Crystal; Symmetry; Method; Remark; Result
Hf2N2O; I4/mmm; GGA-PBEsol; doubtful: two programs disagree under PBEsol; "average lattice thermal conductivity at room temperature 25.17 W m⁻¹ K⁻¹; κL,c(300 K) 16.54 W m⁻¹ K⁻¹; directionally averaged lattice thermal conductivity at room temperature without isotope scattering 25.28 W m⁻¹ K⁻¹; Δn (ne − no) -0.445"
Mg4TiSiO8; F-43m; r²SCAN; -; "average lattice thermal conductivity at room temperature 19.10 W m⁻¹ K⁻¹; directionally averaged lattice thermal conductivity at room temperature without isotope scattering 19.43 W m⁻¹ K⁻¹"